DFT results

At the r2SCAN level, monoclinic BiAcCs2Te4 in P2/m, No. 10 shows an orientationally averaged effective hole mass (harmonic average) of 0.595 mₑ, a G_VRH of 13.80 GPa, a Hill Young's modulus EH of 35.06 GPa, a Poisson's ratio (Voigt–Reuss–Hill average) of 0.271, a polycrystalline longitudinal sound velocity of 2.779 km/s and a transverse wave speed cT in a polycrystalline solid of 1.558 km/s. According to HSE06, a neutral In antisite on the Sb site (next to 3 B) in monoclinic InB4Sb5 in Cm, No. 8 (calculated in a cell of 30 atoms) has a density of electronic states g(E) within roughly 0.4 eV on either side of the Fermi level of 0.114 states/eV per atom. According to BLYP, the (111) surface of L12 TiAl3 in Pm-3m (11.4 Å film) has an electron work function of 4.0 eV. At the HSE06 level, orthorhombic IrMo3Ta4 in Pmmm, No. 47 shows a calculated energy gap of 0.0 eV. At the PBEsol level, trigonal Hf4Sb2AsP in P-3m1, No. 164 shows a formation enthalpy of -1.0 eV/atom. At the PBEsol level, Mg2Al3GaO8 in R-3m shows a mean clamped-ion dielectric constant of 3.235, a directionally averaged long-wavelength refractive index of 1.799 and a birefringence (ne − no) of 0.035. According to LDA, trigonal Si20C19Br in P3m1, No. 156 has a calculated max. energy gap near EF of 0.403 eV and a calculated energy gap between occupied and unoccupied states of 0.000 eV. At the SCAN+rVV10 level, a sheet of monoclinic InBiSb2Se6 in Cm, No. 8 (number of layers: 2) (remark: doubtful) shows an ionization potential (IP) of 5.4 eV. According to AM05, tetragonal Ni2PdPt3Fe6 in P4/mmm, No. 123 has a density of electronic states g(E) within roughly 0.4 eV on either side of the Fermi level of 0.834 states/eV per atom, a spin polarization ratio near the Fermi energy of -47.60 % and a maximum spin magnetic moment on a single atom of 2.825 μB. At the PBEsol level, hexagonal Ga2PdPtTi2 in P-6m2, No. 187 shows a density of electronic states g(E) within roughly 0.4 eV on either side of the Fermi level of 0.667 states/eV per atom. According to r2SCAN, a (100)-oriented tetragonal Zn2CdMgO4 surface in I-4m2, No. 119 (t_film = 11.1 Å) has a CBM depth below vacuum of 3.5 eV. At the Stillinger-Weber (force field) level, monoclinic Hg2Cd2ZnSe2Te3 in Cm, No. 8 shows a G_VRH of 20.29 GPa, a Hill Young's modulus EH of 53.50 GPa, a maximum phonon frequency at Γ (simulation cell) of 287.5 cm^-1, a mixing energy relative to Cd3Hg2Se2Te3 and Zn3Hg2Se2Te3 in the Cm structure of 9.112 meV atom⁻¹, a Poisson's ratio (Voigt–Reuss–Hill average) of 0.318 and a polycrystalline longitudinal sound velocity of 3.358 km/s.